{"compound": "HCO on Ru(101̄5) at an initial Cp coverage of 1.8 nm⁻²", "system": "surface cell area 1.69 nm²", "method": "RPBE//rev-vdW-DF2", "remark": "the same calculation in rev-vdW-DF2 missed its lab check on clean surfaces; the clean surface's cell may differ in width", "change in adsorbate binding energy from the clean surface (positive = weakened, negative = strengthened) [eV]": 0.18}